Computed values

Formula  System  Method  Remark  Impurity-induced excess boundary resistance (resistance × area) [fΩ m²]  Resistance-area product [fΩ m²]  Electron reflection coefficient R (mean) [%]  Landauer–Büttiker conductance per unit area [×10¹⁵ S/m²]
Ti at the Σ3 (112)[1-10] symmetric tilt grain boundary in fcc Ir  substituting for Ir, 5.52 solute atoms per nm²  r2SCAN + Landauer transport  this method missed its lab check on pure metals' clean boundaries; the solute hardly binds there; the solute's site lies off the boundary plane; may not be converged  0.37  0.945  65.4  0.6917
N at the Σ3(110) twist GB in bcc W  interstitial site, solute coverage 4.69 atoms/nm²  PBEsol + Landauer transport  the same calculation in r2SCAN missed its lab check on pure metals' clean boundaries; the functionals differ widely on the added resistance; may not be converged  0.020  1.37  54.8  0.4005